DFT results

Calculations on H2* → 2 H* on C2H5-precovered Ru(0001) (3.9 C2H5/nm²) (A = 1.02 nm²) with rev-vdW-DF2 (remark: this method missed its lab check on clean surfaces' barriers; any barrier to entering the layer is left out) yield an E_TS − E(gas-phase reactant) of -0.24 eV.

With rev-vdW-DF2, we obtain for the surface reaction HCOOH_ads → COOH_ads + H_ads on Mo(110) with 2.9 × 10¹⁴ cm⁻² of preadsorbed (CH3)3CN (A = 1.75 nm²) (remark: this method missed its lab check on clean surfaces' barriers; any barrier to entering the layer is left out) an E_TS − E(gas-phase reactant) of -1.10 eV.

With optB88-vdW//rev-vdW-DF2, we obtain for H2O* → OH* + H* on Rh(211) at a MeCp precoverage of 1.7 nm⁻² (A = 1.78 nm²) (remark: the same calculation in rev-vdW-DF2 missed its lab check on clean surfaces' barriers; the layer has a lower arrangement that the search missed; counts from the reactant's rearranged layer; any barrier to entering the layer is left out) an E_TS − E(gas-phase reactant) of 0.08 eV.

With r²SCAN+rVV10//rev-vdW-DF2, we obtain for the reaction CH3CH2OH* → CH2CH2OH* + H* on Ir(111) precovered with 2.9 PF3 per nm² (1.03 nm² cell) (remark: the same calculation in rev-vdW-DF2 missed its lab check on clean surfaces' barriers; any barrier to entering the layer is left out) an E_TS − E(gas-phase reactant) of -0.44 eV.